Computed values

* SrNiSeO6 (P312, no. 149): HSE06 hybrid DFT calculated smallest direct gap 3.119 eV